Simulation summary

formula  space group  case  theory  result
MgScNi intermetallic  -  thin (001)-oriented layer, film thickness ~8 Å, plane indexed on the ordered lattice, Zn replacing the outermost Mg atoms  DFT (LDA)  calculated band gap 0.00 eV
tungsten molybdenum tin sulfide (WMo2SnS8)  P3m1, #156  neutral point defect V_Mo (site 2 of 2), simulation box of 36 atoms  rVV10  mean outward displacement of first-shell atoms from the defect site 0.053 Å; greatest distance moved by any host atom 0.348 Å
LaPdSiGe  Amm2  -  DFT-r2SCAN  mean interatomic distance between silicon and its 3 nearest neighbouring atoms 2.484 Å
niobium sulfide (Nb3S4)  P63/m, #176  point defect Gd_Nb, substituted fraction x = 1/12  DFT-HSE06  ΔE_sub -0.90 eV